rev-vdW-DF2 gives rhombohedral C6HfSi5 [R3] a direction-averaged hole mass mh (harmonic mean) of 1.111 mₑ.